| formula | case | functional | remark | adsorption energy (negative if bound) [eV] |
|---|---|---|---|---|
| Mo(NtBu)2(NMe2)2 adsorbed on amorphous SiO2 with 2.1 OSiMe3 and 2.1 OH per nm² | undissociated, 0.69 molecules/nm² | ωB97M-V//r2SCAN+rVV10 | not checked against measurements; one small patch, and a learned potential made the glass; the surface is metastable, as it has a lower form | -1.16 |
| HfBr4 adsorbed on diamond(100)-(2×1) with one H on each dimer atom | undissociated, 0.99 molecules/nm² | rev-vdW-DF2//r2SCAN+rVV10 | not checked against measurements | -0.38 |
| AlCl3 on hydroxyl-covered rutile SnO2 (110) with μ1-OH and bridging OH densities of 4.7 and 4.7 nm⁻², respectively | undissociated, 0.78 molecules/nm² | RPA+rSE@PBEsol//r2SCAN+rVV10 | not checked against measurements; depends on the slab's thickness; counts from the monomer, though the vapour can be largely dimers; a bond of the surface opens | -2.08 |
| CO2 on Si0.5Ge0.5(100) with mixed Si–Ge dimers, OH on the Si end and H on the Ge end, on alternate sides of the row | undissociated, 0.82 molecules/nm² | rev-vdW-DF2//r2SCAN+rVV10 | not checked against measurements; one random arrangement of the alloy; at best metastable, as a reacted form is lower in r2SCAN+rVV10 | -0.29 |